Simulation summary

- AgCrO<sub>3</sub>F (C2/m): r2SCAN second-order elastic constant C<sub>44</sub> 5.8 GPa, second-order elastic constant C<sub>55</sub> 8.4 GPa, second-order elastic constant C<sub>66</sub> 3.8 GPa, second-order elastic constant C<sub>15</sub> 7.9 GPa, second-order elastic constant C<sub>25</sub> 0.8 GPa, second-order elastic constant C<sub>35</sub> 6.4 GPa
- LaAuTe<sub>2</sub> (Pbcm): r2SCAN+rVV10 second-order elastic constant C<sub>44</sub> 33.6 GPa, second-order elastic constant C<sub>55</sub> 12.8 GPa, second-order elastic constant C<sub>66</sub> 22.3 GPa
- Ho2SbO2 (I4/mmm): r2SCAN second-order elastic constant C<sub>11</sub> 153 GPa, second-order elastic constant C<sub>12</sub> 82.6 GPa, second-order elastic constant C<sub>13</sub> 39.8 GPa, second-order elastic constant C<sub>33</sub> 134 GPa, second-order elastic constant C<sub>44</sub> 23.7 GPa, second-order elastic constant C<sub>66</sub> 65.8 GPa
- VCr<sub>3</sub> (Immm): r2SCAN second-order elastic constant C<sub>44</sub> 116 GPa, second-order elastic constant C<sub>55</sub> 70.8 GPa, second-order elastic constant C<sub>66</sub> 79.0 GPa
- Cu<sub>2</sub>SnTe<sub>3</sub> (Imm2): r2SCAN+rVV10 second-order elastic constant C<sub>11</sub> 88.0 GPa, second-order elastic constant C<sub>12</sub> 27.9 GPa, second-order elastic constant C<sub>13</sub> 46.9 GPa, second-order elastic constant C<sub>22</sub> 93.8 GPa, second-order elastic constant C<sub>23</sub> 42.8 GPa, second-order elastic constant C<sub>33</sub> 73.4 GPa
- NiMn<sub>5</sub>O<sub>12</sub> (C2/m): r2SCAN+U+rVV10 second-order elastic constant C<sub>11</sub> 378 GPa, second-order elastic constant C<sub>12</sub> 71.0 GPa, second-order elastic constant C<sub>13</sub> 20.8 GPa, second-order elastic constant C<sub>22</sub> 378 GPa, second-order elastic constant C<sub>23</sub> 20.8 GPa, second-order elastic constant C<sub>33</sub> 47.7 GPa
- Mg<sub>3</sub>RhZn (Pmmn): r2SCAN second-order elastic constant C<sub>44</sub> 1.6 GPa, second-order elastic constant C<sub>55</sub> 30.5 GPa, second-order elastic constant C<sub>66</sub> 29.6 GPa
- Al<sub>2</sub>GeO<sub>4</sub>(OH)<sub>2</sub> (C2/c): r2SCAN second-order elastic constant C<sub>44</sub> 85.8 GPa, second-order elastic constant C<sub>55</sub> 59.5 GPa, second-order elastic constant C<sub>66</sub> 100 GPa, second-order elastic constant C<sub>15</sub> 10.4 GPa, second-order elastic constant C<sub>25</sub> -28.6 GPa, second-order elastic constant C<sub>35</sub> -7.4 GPa
- SrLa<sub>4</sub>Y<sub>3</sub>Se<sub>8</sub> (R-3m): r2SCAN+rVV10 second-order elastic constant C<sub>11</sub> 123 GPa, second-order elastic constant C<sub>12</sub> 36.8 GPa, second-order elastic constant C<sub>13</sub> 64.8 GPa, second-order elastic constant C<sub>33</sub> 99.5 GPa, second-order elastic constant C<sub>44</sub> 63.0 GPa, second-order elastic constant C<sub>14</sub> -29.0 GPa
- VCoPd (C2/m): r2SCAN second-order elastic constant C<sub>46</sub> -12.6 GPa
- Y<sub>2</sub>RhIrGa (Imm2): r2SCAN second-order elastic constant C<sub>44</sub> 16.8 GPa, second-order elastic constant C<sub>55</sub> 57.7 GPa, second-order elastic constant C<sub>66</sub> 32.1 GPa
- UTa2OS6Cl6 (P-1): r2SCAN+rVV10 second-order elastic constant C<sub>24</sub> 0.3 GPa, second-order elastic constant C<sub>25</sub> -0.5 GPa, second-order elastic constant C<sub>26</sub> 3.6 GPa, second-order elastic constant C<sub>34</sub> -5.0 GPa, second-order elastic constant C<sub>35</sub> 0.0 GPa, second-order elastic constant C<sub>36</sub> 1.4 GPa
- YCrS<sub>3</sub> (Pnma): r2SCAN second-order elastic constant C<sub>11</sub> 102 GPa, second-order elastic constant C<sub>12</sub> 58.1 GPa, second-order elastic constant C<sub>13</sub> 82.4 GPa, second-order elastic constant C<sub>22</sub> 189 GPa, second-order elastic constant C<sub>23</sub> 52.5 GPa, second-order elastic constant C<sub>33</sub> 181 GPa
- K<sub>2</sub>CuNbSe<sub>4</sub> (Fddd): r2SCAN+rVV10 second-order elastic constant C<sub>11</sub> 76.0 GPa, second-order elastic constant C<sub>12</sub> 15.4 GPa, second-order elastic constant C<sub>13</sub> 14.1 GPa, second-order elastic constant C<sub>22</sub> 32.3 GPa, second-order elastic constant C<sub>23</sub> 9.9 GPa, second-order elastic constant C<sub>33</sub> 37.0 GPa
- Pb2Mn3(HPO4)2(PO4)2 (P21/c): r2SCAN+U second-order elastic constant C<sub>46</sub> -5.8 GPa
- CeRh<sub>2</sub>B<sub>2</sub>C (I4/mmm): r2SCAN second-order elastic constant C<sub>11</sub> 297 GPa, second-order elastic constant C<sub>12</sub> 166 GPa, second-order elastic constant C<sub>13</sub> 152 GPa, second-order elastic constant C<sub>33</sub> 325 GPa, second-order elastic constant C<sub>44</sub> 34.9 GPa, second-order elastic constant C<sub>66</sub> 142 GPa
- ScFeSi2 (Pbam): r2SCAN second-order elastic constant C<sub>44</sub> 81.0 GPa, second-order elastic constant C<sub>55</sub> 113 GPa, second-order elastic constant C<sub>66</sub> 87.2 GPa
- ZrMnGe (Pnma): r2SCAN second-order elastic constant C<sub>44</sub> 90.4 GPa, second-order elastic constant C<sub>55</sub> 87.8 GPa, second-order elastic constant C<sub>66</sub> 110 GPa
- MnZrO<sub>3</sub> (R-3): r2SCAN+U second-order elastic constant C<sub>15</sub> -4.4 GPa
- ZrMnAs (P-62m): r2SCAN second-order elastic constant C<sub>11</sub> 213 GPa, second-order elastic constant C<sub>12</sub> 71.0 GPa, second-order elastic constant C<sub>13</sub> 92.8 GPa, second-order elastic constant C<sub>33</sub> 215 GPa, second-order elastic constant C<sub>44</sub> 102 GPa
- β-Na<sub>2</sub>U<sub>2</sub>O<sub>7</sub>: r2SCAN second-order elastic constant C<sub>46</sub> -9.4 GPa
- YMgCu<sub>2</sub> (P6<sub>3</sub>/mmc): r2SCAN second-order elastic constant C<sub>11</sub> 107 GPa, second-order elastic constant C<sub>12</sub> 59.5 GPa, second-order elastic constant C<sub>13</sub> 58.6 GPa, second-order elastic constant C<sub>33</sub> 115 GPa, second-order elastic constant C<sub>44</sub> 34.4 GPa
- TiSe3 (P21/m): r2SCAN+rVV10 second-order elastic constant C<sub>46</sub> 0.8 GPa
- AgSn(SO4)2 (R-3): r2SCAN second-order elastic constant C<sub>15</sub> -0.7 GPa